Al6CrHf [P4/mmm, no. 123] by LDA => formation energy from the elements -0.26 eV per atom
trirutile WNbLiO6 by PBEsol => formation energy from the elements -2.46 eV per atom